Computed values

## Mn2SnTe4 in Cmmm
PBEsol+SOC results
remark: not the ground state
density of states within about 0.2 eV of the Fermi level: 0.396 states/eV per atom
largest spin moment on one atom: 4.030 μB
largest orbital moment on one atom, in size: 0.051 μB